Within r²SCAN+SOC, In3GaN2As2 (Amm2) is found to have an electronic density of states near the Fermi level (within about 0.4 eV) of 0.127 states/eV per atom.
Cadmium on the aluminum site (CdAl) in Fe₃Co₄Al (P4/mmm) (1 in 4) was studied in r²SCAN, where its electronic density of states near the Fermi level (within about 0.4 eV) equals 0.280 states/eV per atom, its total spin moment per cell equals 58.97 Bohr magnetons and its max. atomic spin moment ms equals 3.054 Bohr magnetons.
Within HSE, Zr6AuAg (I4/mmm) is found to have an electronic density of states near the Fermi level (within about 0.4 eV) of 0.672 states/eV per atom.
A neutral Ni vacancy (next to 7 Fe, 4 Ni and 1 Si) in Fe5Ni6Si (C2/m) (24-atom cell) was studied in BEEF-vdW, where its electronic density of states near the Fermi level (within about 0.4 eV) equals 0.820 states/eV per atom, its spin polarisation in the vicinity of the Fermi level equals -41.90 %, its total spin moment per cell equals 30.45 Bohr magnetons and its max. atomic spin moment ms equals 2.560 Bohr magnetons.
Antimony on the platinum site (SbPt) in diplatinum silicide (Pt₂Si) (I4/mmm) (6.25% Sb) was studied in HSE, where its electronic density of states near the Fermi level (within about 0.4 eV) equals 0.279 states/eV per atom.
Ti₂MnIn (P4/mmm) was studied in HSE, where its electronic density of states near the Fermi level (within about 0.4 eV) equals 0.360 states/eV per atom.
Within GGA-PBEsol, Pb substituting for Al in B2 PdAl (Pm-3m) (1 in 16) is found to have an electronic density of states near the Fermi level (within about 0.4 eV) of 0.341 states/eV per atom.
Within r²SCAN+rVV10, V₃Mn₂Al₂ (R-3m) (remark: doubtful) is found to have an electronic density of states near the Fermi level (within about 0.4 eV) of 0.671 states/eV per atom, a spin polarisation in the vicinity of the Fermi level of 14.29 % and a max. atomic spin moment ms of 2.769 Bohr magnetons.
A substitutional silver impurity (AgAu) in face-centered cubic gold (12.5% Ag) was studied in SCAN+rVV10, where its electronic density of states near the Fermi level (within about 0.4 eV) equals 0.297 states/eV per atom.
La3YBi2Sb2 (Cmmm) was studied in LAK, where its electronic density of states near the Fermi level (within about 0.4 eV) equals 0.129 states/eV per atom.
A neutral boron interstitial (Bᵢ) in CoAl₃ (Cmcm) (24-atom cell) was studied in rSCAN, where its electronic density of states near the Fermi level (within about 0.4 eV) equals 0.325 states/eV per atom.
Within GGA-PBEsol, Fe₂Pd₄Ni₅ (C2/m) is found to have an electronic density of states near the Fermi level (within about 0.4 eV) of 1.030 states/eV per atom, a spin polarisation in the vicinity of the Fermi level of -50.74 % and a max. atomic spin moment ms of 2.935 Bohr magnetons.
Cu₆GaGe (Pmm2) was studied in r²SCAN, where its electronic density of states near the Fermi level (within about 0.4 eV) equals 0.290 states/eV per atom.
Within HSE, scandium on the hafnium site (ScHf) (15-fold site) in Hf₅AlSn₂ (C2/c) (1 in 20) is found to have an electronic density of states near the Fermi level (within about 0.4 eV) of 0.619 states/eV per atom.
Within r²SCAN, tungsten on the bismuth site (WBi) in Sc₅Bi₃S (P6₃/mcm) (16.7% W) is found to have an electronic density of states near the Fermi level (within about 0.4 eV) of 0.580 states/eV per atom.
Within GGA-PBEsol, a neutral nitrogen vacancy (VN) (next to 1 Nb, 1 Ta and 4 Ti) in TiTaNb₂N₄ (P4mm) (32-atom cell) is found to have an electronic density of states near the Fermi level (within about 0.4 eV) of 0.453 states/eV per atom.